{"formula": "CoFeNiO4", "sg": "#74", "case": "Ni-site Mn, 1-in-4 replacement", "xc": "DFT-r2SCAN", "density of states within about 0.4 eV of the Fermi level [states/eV per atom]": 0.276, "spin polarisation near the Fermi level [%]": -10.93, "net spin moment of the cell [μB]": 42.93, "largest spin moment on one atom [μB]": 3.857}
{"formula": "SnGe3Se3Te", "sg": "Cm", "case": "(010) surface, 10.1 Å film", "xc": "DFT-r2SCAN", "calculated band gap [eV]": 0.94}
{"formula": "TiNb3Si2", "sg": "#42", "xc": "DFT-PBEsol", "volume [Å³/atom]": 15.7}
{"formula": "CrFe2Al", "sg": "#123", "case": "(110) surface, t_film = 3.9 Å", "xc": "r²SCAN+SOC", "remark": "doubtful", "density of states within about 0.2 eV of the Fermi level [states/eV per atom]": 0.754, "largest spin moment on one atom [μB]": 2.637, "largest orbital moment on one atom, in size [μB]": 0.049}
{"formula": "Ge2SeO3", "sg": "#4", "xc": "MACE-MPA-0 (machine-learned potential)", "transverse speed of sound in a polycrystal [km/s]": 2.159, "elastic Debye temperature [K]": 266.7}
{"formula": "Al2SiS", "sg": "#122", "xc": "DFT-r2SCAN", "lattice constant a [Å]": 5.545, "lattice constant c [Å]": 11.27}
{"formula": "MgCu2Zn4", "sg": "R-3m", "case": "(0001) surface, 12.4 Å film", "xc": "HISS", "work function [eV]": 3.88}
{"formula": "HfTaNb", "sg": "#156", "case": "neutral antisite Hf on the Nb sublattice, 27 atoms per supercell", "xc": "rMS-RPBEl", "density of states within about 0.4 eV of the Fermi level [states/eV per atom]": 1.248}
{"formula": "Hf8NbC6", "sg": "#12", "xc": "DFT-PBEsol", "mean distance from Hf to its 3 nearest neighbours [Å]": 2.245, "mean distance from Nb to its 3 nearest neighbours [Å]": 2.294}
{"formula": "Sb4ScBi3Se6Te6", "sg": "#6", "xc": "PET-OMAD-S+D3(BJ) (machine-learned potential)", "volume [Å³/atom]": 27.6}
{"formula": "Ba3LaS4", "sg": "#13", "xc": "PET-MAD-S 1.6 (machine-learned potential)", "remark": "without LO-TO splitting", "highest zone-center phonon [cm-1]": 228}
{"formula": "HfZrTiSe6", "sg": "Cm", "xc": "optPBE-vdW", "remark": "doubtful: it includes the strain energy of another functional's geometry", "formation energy [eV/atom]": -1.29}
{"formula": "ordered PbZn0.5Hg0.5Te2", "sg": "#10", "xc": "DFT-HSE06", "density of states within about 0.4 eV of the Fermi level [states/eV per atom]": 0.170}
{"formula": "Bi2STeI2", "sg": "Pm", "xc": "HSE06+D3", "mean spacing of the layers [Å]": 6.977}
{"formula": "Au3Sb2", "sg": "#166", "xc": "OFR2", "density of states within about 0.4 eV of the Fermi level [states/eV per atom]": 0.447}
{"formula": "ordered CdS0.25Se0.5Te0.25", "sg": "#121", "case": "Se-site Br, 1-in-8 replacement", "xc": "DFT-HSE06", "calculated widest gap near the Fermi level [eV]": 1.429, "calculated gap between filled and empty levels [eV]": 0.000}
{"formula": "Hf3Zr13W2P18", "sg": "P1", "case": "middle pair", "xc": "DFT-PBEsol", "density of states within about 0.4 eV of the Fermi level [states/eV per atom]": 0.478}
{"formula": "BaAu2GaGe", "sg": "#129", "xc": "DFT-HSE06", "remark": "doubtful: it includes the strain energy of another functional's geometry", "formation energy [eV/atom]": -0.54}
{"formula": "ordered Ge0.75Si0.25C", "sg": "#8", "xc": "DFT-PBEsol", "lattice constant a [Å]": 6.516, "lattice constant b [Å]": 6.509, "lattice constant c [Å]": 5.471, "density [g/cm³]": 5.136, "mean distance to the nearest neighbour [Å]": 1.783, "β of the conventional cell [°]": 125.0}
{"formula": "BaRuAs", "sg": "P4/nmm", "xc": "DFT-r2SCAN", "density of states within about 0.4 eV of the Fermi level [states/eV per atom]": 0.609, "shear modulus (Hill average) [GPa]": 18.41, "Young's modulus (Hill average) [GPa]": 46.39, "elastic constant C11 [GPa]": 108.3, "elastic constant C12 [GPa]": 23.36, "elastic constant C13 [GPa]": 11.91}
{"formula": "Ta3Nb4CN6", "sg": "I4mm", "case": "Sb substituting for Nb (site 3 of 4), 25% Sb", "xc": "HISS", "density of states within about 0.4 eV of the Fermi level [states/eV per atom]": 0.323}
{"formula": "AlBrI2", "sg": "#8", "case": "neutral native Al interstitial, 36 atoms per supercell", "xc": "DFT (LDA)", "remark": "doubtful: the moment doesn't fit the electron count, so bands are partly filled on this k-mesh", "net spin moment of the cell [μB]": 0.896, "largest spin moment on one atom [μB]": 0.260}
{"formula": "ordered Sn1.5GeSi0.5N4", "sg": "#160", "case": "neutral N vacancy defect (site 3 of 4), 56 atoms per supercell", "xc": "DFT-HSE06", "calculated widest gap near the Fermi level [eV]": 0.806, "calculated gap between filled and empty levels [eV]": 0.158, "largest spin moment on one atom [μB]": 0.124}
{"formula": "MnFeAl", "sg": "P4/nmm", "xc": "PBEsol+SOC", "density of states within about 0.2 eV of the Fermi level [states/eV per atom]": 0.981, "largest spin moment on one atom [μB]": 1.722, "largest orbital moment on one atom, in size [μB]": 0.037}